Computed values

When CaPd2Sn2 (space group P-4m2) is calculated with GGA-PBEsol, the magnetization M is 0.0 μB per atom.

When tetragonal lanthanum orthoniobate is calculated with PBE0, the magnetization M is 0.0 μB per atom.

When NbZn2Ge (space group I4/mmm) is calculated with r²SCAN, the magnetization M is 0.0 μB per atom.

We ran r²SCAN on LaInSb2 (space group P4/nmm) and found that its magnetization M is 0.0 μB per atom.

When Mg3B2 (space group P63/mmc) is calculated with r²SCAN, the magnetization M is 0.0 μB per atom.

We ran r2SCANh on Y3CuO6 (space group P-1) and found that its magnetization M is 0.0 μB per atom.

We ran r²SCAN on Rb2Zr2O5 (space group C2/m) and found that its magnetization M is 0.0 μB per atom.

When Ba3BiBr3 (space group Pm-3m) is calculated with r2SCAN+rVV10, the magnetization M is 0.0 μB per atom.

When Ag3Hg2GaO2 (space group P-3m1) is calculated with r²SCAN, the magnetization M is 0.0 μB per atom.

We ran r2SCAN+rVV10 on La4OTe4 (space group P-43m) and found that its magnetization M is 0.0 μB per atom.

We ran GGA-PBEsol on Hf4PdH2 (space group I4/mmm) and found that its magnetization M is 0.0 μB per atom.

When Sr3Si2As4 (space group C2/c) is calculated with r2SCAN+rVV10, the magnetization M is 0.0 μB per atom.

We ran r²SCAN on La3Cd5Zn (space group P-62m) (remark: the magnetic order is undecided) and found that its magnetization M is 0.0 μB per atom.

We ran r²SCAN on LiYNi2As2 (space group P-3m1) and found that its magnetization M is 0.0 μB per atom.

When RaHCl (space group P4/nmm) is calculated with LDA, the magnetization M is 0.0 μB per atom.

We ran r²SCAN on Th2GeO2 (space group I4/mmm) and found that its magnetization M is 0.0 μB per atom.

When Rb2ZnTiO4 (space group P2_1) is calculated with r²SCAN, the magnetization M is 0.0 μB per atom.

When NaBiSn2Te4 (space group C2/m) is calculated with r2SCAN+rVV10, the magnetization M is 0.0 μB per atom.

When ordered Ba0.25Sr0.75Cu2O4 (space group Pmmm) is calculated with r²SCAN, the magnetization M is 0.0 μB per atom.

When RbCl3 (space group P2_12_12_1) is calculated with r2SCAN+rVV10, the magnetization M is 0.0 μB per atom.

We ran r²SCAN on Na4Ga3Ge3O12Cl (space group P-43n) and found that its magnetization M is 0.0 μB per atom.

We ran r²SCAN on CrSeBr (chromium selenide bromide) (space group Pmmn) (remark: the magnetic order is undecided) and found that its magnetization M is 1.0 μB per atom.

When Ca6Ti5GeO18 (space group P2_1) is calculated with r²SCAN, the magnetization M is 0.0 μB per atom.

We ran rev-vdW-DF2 on ordered Sr0.5Ca0.5CuO2 (space group Amm2) and found that its magnetization M is 0.0 μB per atom.

We ran r²SCAN on Zr3Ni3Sb4 (space group I-43d) and found that its magnetization M is 0.0 μB per atom.

We ran r2SCAN+rVV10 on LiNbF6 (lithium hexafluoroniobate) (space group R-3) and found that its magnetization M is 0.0 μB per atom.

When Ni2AlSi (space group P6_3/mmc) is calculated with r²SCAN, the magnetization M is 0.0 μB per atom.

We ran r²SCAN on ordered Mg0.5Zn0.5ThN2 (space group Pmc2_1) and found that its magnetization M is 0.0 μB per atom.

We ran r²SCAN on PdSn (space group Pnma) and found that its magnetization M is 0.0 μB per atom.

We ran r2SCAN+rVV10 on ordered Hg0.5Cd0.5S (space group R-3m) and found that its magnetization M is 0.0 μB per atom.

When LaRhP (space group P-6m2) is calculated with GGA-PBEsol, the magnetization M is 0.0 μB per atom.

We ran r²SCAN on K4OCl2 (space group C2/m) and found that its magnetization M is 0.0 μB per atom.